DFT results

According to r2SCAN+rVV10, Mg6SeS5 (space group Pm) (remark: doubtful: it includes the strain energy of another functional's geometry) has an E_mix (ref. MgSe and MgS, both R3m) of 4.672 meV atom⁻¹. At the DFT-LDA level, monoclinic Mg₃SeS₂ (space group Pm, #6) (remark: doubtful: it includes the strain energy of another functional's geometry) shows an E_mix (ref. MgSe and MgS, both R3m) of 6.749 meV atom⁻¹.